Simulation summary

DFT (LDA) run on Al₄Ga₂N₃As₃ [P3m1] finished: average DOS within approximately ±0.4 eV of the Fermi level = 0.088 states/eV per atom
DFT-PBEsol run on PbTi₁₀Si [C2/m] (remark: doubtful: it relaxed to a cell whose proportions differ from the given one's by over 8%) finished: lowest q = 0 optical phonon frequency ν_opt (minus sign if imaginary) = 64.07 cm⁻¹
DFT (r2SCAN) run on Hg₂Cs [Imma] finished: cell volume per atom = 38 A^3/atom
TM run on SrScZn2Ga2 [P-3m1], on the lattice of SrYZn2Ga2 finished: average DOS within approximately ±0.2 eV of the Fermi level = 0.442 states/eV per atom
DFT (r2SCAN) run on CsIBr₂ [R3̄m] finished: static dielectric constant ε_0 = 8
mBJ run on ordered Mg₀.₂Cd₀.₈Se [R3m] finished: calculated energy gap = 2.1 eV
hybrid DFT (HSE06) run on IrC [P6₃/mmc], keeping the IrB lattice (remark: doubtful) finished: mean magnitude of the group velocity on the Fermi surface = 3.977 10⁵ m/s
r2SCAN+rVV10 run on Zr₂Hf₃SSe₉ [P3m1] finished: average electron effective mass = 0.53 m_0
SevenNet-l3i5 (machine-learned potential) run on Ba2PtO4 [Pbam] (remark: without LO-TO splitting) finished: top zone-centre optical mode = 514 cm⁻¹
RS-DDH run on AlB₇N₈ [P3m1], ε_biax = -0.5% in the (0001) plane finished: calculated minimum vertical band gap = 6.388 eV
RS-DDH run on CsRbLi2Hg2Se4 [Cmm2], on the lattice of CsRbLi2Hg2Te4 finished: calculated energy gap = 3.4 eV
hybrid DFT (HSE06) run on GaCo₂Sr₂Ge [P4mm], keeping the Sr₂Ir₂GaGe lattice finished: spin polarization around the Fermi energy = 0.30 %, maximum atom-resolved spin moment = 1.815 μB
DFT-PBEsol run on In₂ScYN₄ [C2/m], ε_biax = -1.2% in the (001) plane finished: static dielectric constant ε_0 = 46
hybrid DFT (HSE06) run on Al₃InAs₂Sb₂ [R3m], 1.5 GPa finished: calculated energy gap = 1.2 eV
hybrid DFT (HSE06) run on Al₂Zn₂Ba [P4/mmm] finished: lowest q = 0 optical phonon frequency ν_opt (minus sign if imaginary) = 116.0 cm⁻¹
PET-MAD-S 1.6 (machine-learned potential) run on In₂RhIr [Pmmm] (remark: doubtful: it relaxed to a cell whose proportions differ from the given one's by over 8%) finished: cell volume per atom = 17 A^3/atom